Computed values

Calculations on a Cd-on-Ga substitution adjacent to a Mg-on-Ga substitution in wurtzite gallium nitride (net spin 1 μB at charge -1 and 0 μB at charge -2) with HSE (remark: the pair isn't bound at some charges; such values missed their lab check) yield an emission linewidth at 0 K for electron capture by the -1 charge state of 0.39 eV and an emission linewidth at 0 K for hole capture by the -2 charge state of 0.33 eV.
Calculations on a Pd-on-In substitution in cubic indium oxide (on the In site with 6 O neighbours at a mean 2.18 Å, net spin 0 μB at charge +1 and 1 μB at charge 0) with r²SCAN (remark: one charge would lose its carrier to a band; the host also self-traps holes; such values missed their lab check) yield an emission linewidth at 0 K for hole capture by the 0 charge state of 0.48 eV.
With DD-r2SCAN, we obtain for interstitial Pt in α-Al2O3 [R-3c] (net spin 0 μB at charge +2 and 1 μB at charge +1) (remark: such values missed their lab check) an emission linewidth at 0 K for electron capture by the +2 charge state of 0.59 eV and an emission linewidth at 0 K for hole capture by the +1 charge state of 0.62 eV.
With HSE, we obtain for a Mg-on-Hf substitution adjacent to a Ti-on-Hf substitution in monoclinic hafnium oxide [No. 14] (net spin 0 μB at charge 0 and 1 μB at charge -1, in a metastable form at charge -1) (remark: one charge is never the lowest (negative U); such values missed their lab check) an emission linewidth at 0 K for electron capture by the 0 charge state of 0.60 eV.
Calculations on Al on a lattice site adjacent to Se on a lattice site in silicon-I (net spin 0 μB at charge +1 and 1 μB at charge 0) with r²SCAN (remark: such values missed their lab check) yield an emission linewidth at 0 K for electron capture by the +1 charge state of 0.06 eV and an emission linewidth at 0 K for hole capture by the 0 charge state of 0.07 eV.
With HSE, we obtain for an As-on-O substitution in monoclinic zirconia (on the O site with 3 Zr neighbours at a mean 2.09 Å, net spin 1 μB at charge 0 and 0 μB at charge -1) (remark: it has rearranged away from the named sites; one charge is never the lowest (negative U); the host also self-traps holes; such values missed their lab check) an emission linewidth at 0 K for hole capture by the -1 charge state of 0.49 eV.
With HSE, we obtain for a Be-on-Al substitution adjacent to a H interstitial in 2H-aluminum nitride (net spin 1 μB at charge -1 and 0 μB at charge -2) (remark: one charge is never the lowest (negative U); the pair isn't bound at some charges; such values missed their lab check) an emission linewidth at 0 K for electron capture by the -1 charge state of 0.84 eV and an emission linewidth at 0 K for hole capture by the -2 charge state of 0.64 eV.
With HISS, we obtain for a Ge-on-B substitution in c-boron arsenide (net spin 0 μB at charge +1 and 1 μB at charge 0) (remark: such values missed their lab check) an emission linewidth at 0 K for hole capture by the 0 charge state of 0.07 eV.
With r²SCAN, we obtain for Mg on Si's site next to Ti on Si's site in beta-Si3N4 [P63/m] (net spin 1 μB at charge +1 and 0 μB at charge 0) (remark: the spin is unsure; one charge would lose its carrier to a band; depends on the cell's size; such values missed their lab check) an emission linewidth at 0 K for electron capture by the +1 charge state of 0.43 eV.
Calculations on Re on Ga's site in beta-Ga2O3 [C2/m] (on the Ga site with 6 O neighbours at a mean 2.00 Å, net spin 0 μB at charge +4 and 1 μB at charge +3, in a metastable form at charge +4) with r²SCAN (remark: one charge would lose its carrier to a band; such values missed their lab check) yield an emission linewidth at 0 K for electron capture by the +4 charge state of 0.51 eV.
Calculations on a Ga vacancy in zincblende gallium antimonide [No. 216] (net spin 2 μB at charge -1 and 1 μB at charge -2) with HSE (remark: the spin is unsure; such values missed their lab check) yield an emission linewidth at 0 K for electron capture by the -1 charge state of 0.07 eV and an emission linewidth at 0 K for hole capture by the -2 charge state of 0.05 eV.
With HSE, we obtain for Cr on Ti's site in rutile TiO2 [P42/mnm] (net spin 2 μB at charge 0 and 3 μB at charge -1) (remark: depends on the cell's size; such values missed their lab check) an emission linewidth at 0 K for electron capture by the 0 charge state of 0.50 eV.
With DD-r2SCAN, we obtain for a vanadium-on-Si substitution in beta-silicon carbide (net spin 1 μB at charge 0 and 2 μB at charge -1) (remark: such values missed their lab check) an emission linewidth at 0 K for hole capture by the -1 charge state of 0.42 eV.
With DD-r2SCAN, we obtain for an Ag-on-Hf substitution in HZO [No. 7] (net spin 2 μB at charge +1 and 1 μB at charge 0, in a metastable form at charge 0) (remark: the same atoms are lower as another defect; such values missed their lab check) an emission linewidth at 0 K for electron capture by the +1 charge state of 0.55 eV.
With HSE, we obtain for Os on Ti's site in tetragonal SrTiO3 [I4/mcm] (net spin 2 μB at charge +2 and 3 μB at charge +1) (remark: depends on the cell's size; may include a distortion of the host itself; such values missed their lab check) an emission linewidth at 0 K for electron capture by the +2 charge state of 0.56 eV.
With HSE, we obtain for a Ga-on-As antisite in ZB gallium arsenide (net spin 3 μB at charge +1 and 2 μB at charge 0) (remark: the spin is unsure; such values missed their lab check) an emission linewidth at 0 K for electron capture by the +1 charge state of 0.17 eV.